Simulation summary

We ran DD-r2SCAN on Mg at the Si position in 4H-SiC (Si(k) site, total magnetization 1 μ_B (q = -1) and 0 μ_B (q = -2)) and found that its mass-weighted displacement ΔQ between the charge states (-1/-2) is 0.78 amu^½ Å and its largest displacement of an atom between the charge states (-1/-2) is 0.07 Å. We ran r2SCAN on a defect pair of Zn on the Ga site and a missing O atom in InGaZnO$_4$ [P2/m] (no cation disorder, O site with first shell of 2 Ga + 2 Zn at mean distance 1.99 Å, net spin moment 1 μB in charge state 0 and 0 μB in charge state -1) (remark: one charge is never the lowest (negative U); one charge would lose its carrier to a band) and found that its mass-weighted displacement ΔQ between the charge states (0/-1) is 4.73 amu^½ Å and its largest displacement of an atom between the charge states (0/-1) is 0.30 Å. When Ta at the Hf position in monoclinic HfO$_2$ (net magnetization 0 μB (q = +1), 1 μB (q = 0)) is calculated with DD-r2SCAN, the mass-weighted displacement ΔQ between the charge states (+1/0) is 1.39 amu^½ Å and the largest displacement of an atom between the charge states (+1/0) is 0.10 Å. We ran HISS on a defect pair of B at the Si position and interstitial H in beta-Si$_3$N$_4$ (spin-polarized, total moment 1 μB at charge state -1 and 0 μB at charge state -2, not the lowest-energy structure but a metastable one at charge state -2) (remark: one charge is never the lowest (negative U); it has rearranged away from the named sites; the pair isn't bound at some charges) and found that its mass-weighted displacement ΔQ between the charge states (-1/-2) is 2.88 amu^½ Å and its largest displacement of an atom between the charge states (-1/-2) is 0.83 Å. We ran HISS on Ge on N's site in wurtzite GaN [P63mc] (net spin 3 μB at charge +2 and 2 μB at charge +1, in a metastable form at charge +1) and found that its mass-weighted displacement ΔQ between the charge states (+2/+1) is 1.83 amu^½ Å and its largest displacement of an atom between the charge states (+2/+1) is 0.11 Å. We ran DD-r2SCAN on N on the Al site in w-AlN (spin-polarized, total moment 1 μB at charge state +3 and 0 μB at charge state +2, not the lowest-energy structure but a metastable one at charge state +2) and found that its mass-weighted displacement ΔQ between the charge states (+3/+2) is 1.31 amu^½ Å and its largest displacement of an atom between the charge states (+3/+2) is 0.14 Å. When Au at the Si position in quartz (SiO$_2$) [P3$_2$21] (net magnetization 0 μB (q = -1), 1 μB (q = -2)) is calculated with DD-r2SCAN, the mass-weighted displacement ΔQ between the charge states (-1/-2) is 17.47 amu^½ Å and the largest displacement of an atom between the charge states (-1/-2) is 1.36 Å. We ran HSE06 on interstitial O near the interfaces of HfO$_2$ on an interfacial SiO$_2$ layer on Si(001) (d = 1.1 Å into a-SiO$_2$ from interface #1, Si(001) (upper face)/SiO$_2$, CN = 2 (to Si) for q = 0, CN = 2 (to Si) for q = -2) (remark: one site in one model; the defect moves or rebonds away from this site; not converged with the cell's size; its depth differs with its charge; this method missed its lab check; includes rebonding) and found that its mass-weighted displacement ΔQ between the charge states (0/-2) is 22.8 amu^½ Å. When Ta on Si's site in diamond cubic Si [Fd-3m] (net spin 1 μB at charge 0 and 2 μB at charge -1) is calculated with DD-r2SCAN, the mass-weighted displacement ΔQ between the charge states (0/-1) is 0.63 amu^½ Å and the largest displacement of an atom between the charge states (0/-1) is 0.02 Å. We ran HSE06 on interstitial Rh in α-Al$_2$O$_3$ (net magnetization 1 μB (q = +2), 2 μB (q = +1)) and found that its mass-weighted displacement ΔQ between the charge states (+2/+1) is 1.48 amu^½ Å and its largest displacement of an atom between the charge states (+2/+1) is 0.13 Å.